Q: What does hybrid DFT (HSE06) give for the (110) Au₂GaZr surface (space group No. 225) (7.0 Å film)?
A: The workfunction is 4.4 eV.

Task: estimate the hybrid DFT (HSE06) result for the (001) Ge₆Ta₂W surface (space group No. 21) (13.4 Å film).
Answer: workfunction 4.3 eV

Q: What does DFT-PBEsol give for the (010) Al₄Ca₂CuPd surface (space group No. 38) (4.2 Å film)?
A: The workfunction is 3.2 eV.

Q: What does hybrid DFT (HSE06) give for a (0001) film of CaY3 (about 11 Å thick ({0001} on the underlying hexagonal axes), with La for the outermost Ca) (remark: doubtful: this k-mesh is coarse for a metal)?
A: The workfunction is 3.4 eV.

Task: estimate the OFR2 result for the (10-10) AlGa₂Zr₆ surface (space group No. 189) (19.5 Å film).
Answer: workfunction 3.6 eV

Task: estimate the r²SCAN+D3(BJ)-ATM result for the (110) La₂MgZn surface (space group No. 225) (8.0 Å film).
Answer: workfunction 3.3 eV

Q: What does DFT (r2SCAN) give for the (110) Hf₄N₄V surface (space group No. 87) (9.8 Å film)?
A: The workfunction is 2.8 eV.

Q: What does DFT-PBEsol give for Sb substituting for Sn in a sheet of HfSnPtSe6 (1 in 4)?
A: The workfunction is 5.3 eV.